At the LAK level, TaAu2Pd (#59) shows a near-Fermi-level density of states (DOS, window half-width ≈ 0.2 eV) of 0.498 states/eV per atom. According to r²SCAN, Co3Ga (#63) (ferromagnetic order) has a net magnetization of 1.2 μ_B/atom. According to GGA-PBEsol, ordered Sn0.2Ge0.8Te (#8) (+2% strain along [100], no Poisson relaxation) has a mean distance to the closest neighbouring atom of 2.849 Å, a minimum first-shell distance around Te of 2.818 Å and a longest Te–neighbour distance in the first coordination sphere of 3.270 Å. According to WC, Cu2GaVS4 (#82) has a net magnetization of 0.2 μ_B/atom.